Q: What does r²SCAN+rVV10 shifted to the HSE06 gap give for Mo$_2$TeSe$_3$ (P$\bar{6}$m2, hexagonal)?
A: The refractive index perpendicular to the c axis at 589 nm is 4.86 and the refractive index along the c axis at 589 nm is 3.72.

Q: What does r²SCAN shifted to the HSE06 gap give for BaAg₂RuF₈ (P2/m)?
A: The refractive index n at 32° from [100] (λ = 589 nm) is 1.73, the real part of the refractive index for E ∥ b at 589 nm is 1.78 and the RI at 589 nm (37° from the c axis) is 1.93.

Q: What does r²SCAN+rVV10 shifted to the HSE06 gap give for CsGeNbS₅ (P-1)?
A: The RI at 589 nm (53° from the c axis) is 2.55, the real part of the refractive index at 589 nm with the electric field 30° off the b axis is 2.83 and the RI at 589 nm (37° from the c axis) is 3.24.

Task: estimate the r²SCAN shifted to the HSE06 gap result for Ba$_5$Yb$_8$Zn$_4$O$_{21}$ (barium ytterbium zinc oxide) (I4/m, tetragonal).
Answer: refractive index perpendicular to the c axis at 589 nm 1.95 and refractive index along the c axis at 589 nm 1.96

Q: What does r²SCAN+U shifted to the HSE06 gap give for CaCdCoF$_6$ (calcium cadmium cobalt fluoride) (P$\bar{3}$1c, trigonal)?
A: The refractive index perpendicular to the c axis at 589 nm is 1.54 and the refractive index along the c axis at 589 nm is 1.50.

Q: What does r²SCAN shifted to the HSE06 gap with spin–orbit coupling give for Pb$_2$SBr$_2$ (Cmcm, orthorhombic)?
A: The refractive index at 589 nm for light polarized along a is 2.95, the real part of the refractive index for E ∥ b at 589 nm is 2.89 and the refractive index along the c axis at 589 nm is 2.96.

Task: estimate the r²SCAN+rVV10 shifted to the HSE06 gap result for RbPrSe$_4$ (rubidium praseodymium selenide) (P4/nbm, tetragonal).
Answer: refractive index perpendicular to the c axis at 589 nm 3.03 and refractive index along the c axis at 589 nm 2.37

Task: estimate the r²SCAN shifted to the HSE06 gap result for Th$_3$MoN$_6$ (thorium molybdenum nitride) (Cmc2$_1$, orthorhombic).
Answer: refractive index at 589 nm for light polarized along a 2.79, real part of the refractive index for E ∥ b at 589 nm 2.80 and refractive index along the c axis at 589 nm 2.88